r2SCAN+rVV10 run on orthorhombic SnBrI (space group Pnma), biaxially strained by +1.5% in the (001) plane finished: distance from I to its farthest first-shell neighbor = 3.072 angstrom, out-of-plane strain ε⊥ for the (001) orientation = -1.323 %
HSE06+D3 run on monoclinic KSbI4 (space group C2/m), biaxially strained by +0.75% in the (100) plane finished: distance from I to its farthest first-shell neighbor = 3.064 angstrom, out-of-plane strain ε⊥ for the (100) orientation = -0.632 %
HSE06 run on monoclinic PbSbSe2I (space group C2/m), P = 4.5 GPa finished: distance from I to its farthest first-shell neighbor = 3.118 angstrom, relative change in volume ΔV/V0 = -11.88 %
HSE06 run on monoclinic FeLiBr2I2 (space group C2), biaxially strained by -1.5% in the (001) plane finished: distance from I to its farthest first-shell neighbor = 2.807 angstrom, out-of-plane strain ε⊥ for the (001) orientation = 1.089 %
r2SCAN run on monoclinic InBi2S4I (space group C2/m), biaxially strained by +3% in the (001) plane finished: distance from I to its farthest first-shell neighbor = 4.380 angstrom, out-of-plane strain ε⊥ for the (001) orientation = -1.642 %
rVV10 run on orthorhombic ErSeI (space group Pmmn), biaxially strained by -0.5% in the (001) plane (remark: not the ground state) finished: distance from I to its farthest first-shell neighbor = 3.049 angstrom, out-of-plane strain ε⊥ for the (001) orientation = 0.786 %